PBEsol+SOC gives BiLu2Sb (space group R-3m) a density of states within about 0.2 eV of the Fermi level of 0.169 states/eV per atom.

LDA gives InTe2 (space group P-3m1) (-0.5% (10-10) biaxial strain) a density of states within about 0.2 eV of the Fermi level of 0.522 states/eV per atom, a mean Fermi velocity of 8.344 10⁵ m/s, an energy relative to the unstrained cell of 0.307 meV/atom and a mean in-plane stress, positive in tension of -0.345 GPa.